ferroelectric orthorhombic ZrO<sub>2</sub>, boron interstitial (B<sub>i</sub>) by HSE06 hybrid DFT (remark: a lower state may be missing; this method missed its lab check) => maximum stable charge state 3 e, lowest stable net charge -1 e
diamond cubic Si (space group Fd-3m), substitutional zinc next to substitutional zinc (Zn<sub>Si</sub>–Zn<sub>Si</sub>), charge +1, spin 1/2, about C2h symmetry, nucleus: Si with 4 Si at 2.34 to 2.36 Å, 2.34 Å from the atom with the most spin, mean of 4 alike by HSE06 hybrid DFT (remark: probably depends on the cell's size; sensitive to the k-mesh; the isotropic part lacks core polarization) => Si-29 contact hyperfine constant 3.47 MHz, silicon-29 dipolar hyperfine coupling constant (A∥ − A<sub>iso</sub>)/2 -1.94 MHz
amorphous InGaZnO4 of low density (4.75 g/cm³), Ga atom (neighbours O at 1.82, 1.83 and 1.84 Å; H at 1.67 Å; nearest metal Ga at 3.18 Å; 1.67 Å from the defect) at an O vacancy holding one H (charge +1; as H on metal; the missing O was bonded to 2 In and 1 Ga; nearest metals Ga at 1.9 Å, In at 2.1 Å, In at 2.5 Å, Ga at 3.3 Å and In at 3.7 Å) by HSE06 on r2SCAN geometries (remark: such values missed their lab check; a learned potential made the glass) => C_Q (e²qQ/h) of ⁷¹Ga 19.8 MHz, η (EFG) 0.34
methylated a-SiO<sub>2</sub> representing SiOCH, with surface densities of 2.8 nm⁻² for Si-CH<sub>3</sub> and 1.4 nm⁻² for OH, inhibitor layer of trimethoxy(phenyl)silane (bound by SiPh(OMe)3 + H* → SiC8H11O2* + CH4O), 1.45 nm² cell by rev-vdW-DF2//r2SCAN+rVV10 (remark: r2SCAN+rVV10 missed its lab check on layers' densities and losses; another form might fill its gaps; one patch of a glass that a learned potential made; the slab may have a lower form; this layer may not form) => ΔE per molecule added, θ = 0 → 0.7 nm⁻² -0.67 eV, ΔE per molecule added, θ = 0.7 → 1.4 nm⁻² 0.50 eV
HNEt2 adsorbed on amorphous HfO2 with 6.7 OH per nm², coverage 0.84 per nm², intact by r2SCAN+rVV10 (remark: not checked against measurements; one small patch, and a learned potential made the glass) => binding energy to the surface (negative if bound) -1.42 eV
the reaction RuCl4* + Si(CH3)3* → RuCl3* + SiCl(CH3)3* on Ru(0001) by harmonic transition-state theory on r2SCAN+rVV10//rev-vdW-DF2 (remark: the same calculation in rev-vdW-DF2 missed its lab check on barriers; close to its periodic image, so may depend on the cell's size; the barrier may be too low, as DFT didn't follow the whole path; only an estimate, as no saddle converged) => base-10 logarithm of the per-site forward rate constant in s⁻¹ at 200 °C and unit coverages -14.5, base-10 logarithm of the per-site forward rate constant in s⁻¹ at 300 °C and unit coverages -9.2, base-10 logarithm of the per-site forward rate constant in s⁻¹ at 400 °C and unit coverages -5.4, log10 of the reverse reaction rate per site in s⁻¹ at unit coverages and 300 °C 1.7
AgCu<sub>4</sub>Zr (space group F-43m), r2SCAN structure by HSE06 + Boltzmann transport with a constant mean free path (remark: the same calculation in r2SCAN missed its lab check; the mean Hall coefficient's sign depends on the scattering that is assumed) => apparent carrier concentration from the magnitude of the mean Hall coefficient at 295 K 3.46 ×10²² cm⁻³, Hall mobility per nm of mean free path at 295 K 1.60 cm²/Vs
Mo(110) (clean surface), O atom (bonded to H and C, and to 2 Mo of the surface) of intact adsorbed iPrOH, coverage 0.89 per nm² by r2SCAN ΔSCF on r2SCAN+rVV10 geometries (remark: not checked against measurements) => core-level O 1s binding-energy shift (relative to O bonded to H and C in gaseous iPrOH, after adding the adsorbate-free surface's work function) -0.13 eV, initial-state part of the O 1s shift (relative to O bonded to H and C in gaseous iPrOH, after adding the adsorbate-free surface's work function) 3.40 eV, final-state (screening) part of the O 1s shift (relative to O bonded to H and C in gaseous iPrOH, after adding the adsorbate-free surface's work function) -3.53 eV
reaction WCp2* → W(Cp)* + (Cp)* on W(110) by r2SCAN+rVV10//rev-vdW-DF2 (remark: the same calculation in rev-vdW-DF2 missed its lab check) => reaction barrier measured from the adsorbed reactant 1.01 eV
a-Al<sub>2</sub>O<sub>3</sub> with an OH site density of 7.2 sites/nm², reaction MoCl5 → MoCl4* + Cl* at a full inhibitor layer of butyl(dimethylamino)dimethylsilane (bound by SiMe2(nBu)(NMe2) + H* → SiC6H15* + C2H7N; 2.7 per nm²), less one molecule per cell,, 1.11 nm² cell, gas at 10 Pa by transition-state theory on rev-vdW-DF2//r2SCAN+rVV10 (remark: not checked against measurements; an unconfirmed saddle; one patch of a glass that a learned potential made; the reference layer relaxed to a lower form; the slab has a lower form; with estimated vibrations) => log10 k<sub>fwd</sub> (k<sub>fwd</sub> in s⁻¹, adsorbed reactant) at 400 °C 3.4
O vacancy near the amorphous Al<sub>2</sub>O<sub>3</sub>/β-Ga<sub>2</sub>O<sub>3</sub>(-201) interface, 6.0 Å into the β-Ga2O3 from interface 1, total charge 0, reaction: the O vacancy + H2 → 2 H on its cations by HSE06 hybrid DFT (remark: one path at one site in one model; the H2 is bound to the site; the start is hardly a minimum; not checked against measurements) => initial-state energy, E<sub>IS</sub>, with the lone neutral site and H<sub>2</sub> in the gas phase as the energy zero 2.72 eV
bare Ir(111), surface Ir atom (bonded to 9 Ir, and to N and Ta of the adsorbate; 0.2 Å above the adsorbate-free surface's top heavy atom) beside intact adsorbed Ta(NMe2)5, coverage 0.98 per nm² by RPBE ΔSCF on r2SCAN+rVV10 geometries (remark: its lab check passed, but had no case like this; partly dissociated, with a bond stretched by over 18%) => Ir 4f7/2 XPS peak position on a Fermi-referenced binding-energy scale calibrated with one measured line 60.66 eV, XPS chemical shift of Ir 4f7/2 from the substrate component -0.14 eV
bare β-Si<sub>3</sub>N<sub>4</sub> (0001) surface, surface N atom (bonded to 2 Si, and to Si of the adsorbate; 0.1 Å below the adsorbate-free surface's top heavy atom) beside reacted SiMe3(NMe2) (split into C4H11NSi (on N and Si), H (on N) and CH3 (on Si)), coverage 0.67 per nm² by HSE06 ΔSCF on r2SCAN+rVV10 geometries (remark: its lab check passed, but had no case like this; the surface is metastable, as it has a lower form; other products may be lower) => N 1s XPS peak position on a binding-energy scale zeroed at the adsorbate-free surface's vacuum level and calibrated with one measured line 403.48 eV, XPS chemical shift of N 1s from the substrate component 0.83 eV
thermal ALD of RuAl on Al-terminated RuAl(100) from Ru(CO)5, then Al(CH3CH(CH2)CH3)3, doses: 10 Pa for 2 s then 100 Pa for 10 s, with 5 s purges by a mean-field microkinetic model on r2SCAN+rVV10//rev-vdW-DF2 (worse than guessing on published processes) (remark: this model missed its lab check; growth from the precursor alone may be false; the model has no sink for the precursor's carbon, so any that stays limits growth; no growth of RuAl, with solid Al2O3 favoured; that may be false, as this functional puts deposition too far uphill; the co-reactant alone keeps depositing its own metal) => net Al atom uptake per ALD cycle at 400 °C 0.63 atoms/nm², net Ru atom uptake per ALD cycle at 400 °C 0.00 atoms/nm²